Within r2SCAN, DyNi3Al9 (space group R32) is found to have an enthalpy of formation of -0.56 eV per atom.
Ag2IF·H2O (space group P21) was studied in r²SCAN+rVV10, where its average Bader charge of Ag equals 0.50 e, its average Bader charge of O equals -1.27 e, its average Bader charge of H equals 0.66 e, its average Bader charge of I equals -0.26 e and its average Bader charge of F equals -0.79 e.
Within r²SCAN+rVV10, C9H6O8Pb2 (space group P-1) is found to have a linear pressure coefficient of Eg of -156 meV/GPa, a theoretical band gap volume deformation potential of 4.06 eV, a theoretical hydrostatic deformation potential of the lowest direct gap (dE/d ln V) of 4.06 eV and a bulk modulus of 26.0 GPa.
TaTe2 (space group R3m) was studied in r²SCAN+rVV10, where its bulk modulus B equals 36 GPa.
C2H8NO5P (space group P21/c) was studied in r²SCAN+rVV10, where its dNN(H–N) equals 1.02 angstrom, its dNN(H–O) equals 1.02 angstrom, its dNN(C–H) equals 1.09 angstrom, its dNN(C–O) equals 1.22 angstrom and its dNN(P–O) equals 1.50 angstrom.
C12H10HgSe2 (space group P21/c) was studied in r²SCAN+rVV10 shifted to the HSE06 gap, where its principal refractive index at 589 nm (axis inclined 13° to c) equals 2.06, its nb(589 nm) equals 2.08 and its n (λ = 589 nm, E at 26° to a) equals 2.35.
LaPt2Au3 (space group Imm2) was studied in r2SCAN, where its mean La Bader volume equals 19.1 Å³, its mean Pt Bader volume equals 19.2 Å³ and its mean Au Bader volume equals 19.7 Å³.
CaRhGa (space group Pnma) was studied in r2SCAN, where its resistivity–mean free path product along the worst axis equals 38.3 ×10⁻¹⁶ Ω m².